Computed values

ordered K0.5Na0.5InAs (space group P21/m), 2 + 2 superlattice / DFT-r2SCAN / volume per atom: 29 Å3/atom
MoAsP (space group Pca21), 2 + 2 superlattice / DFT-r2SCAN / volume per atom: 16 Å3/atom
Mn2Cu5Ni5 (space group Pmm2), 1 + 1 superlattice / DFT-PBEsol (remark: not the ground state) / volume per atom: 11 Å3/atom
Mg2YAg (space group F-43m) / PET-OMAD-S (machine-learned potential) / volume per atom: 22 Å3/atom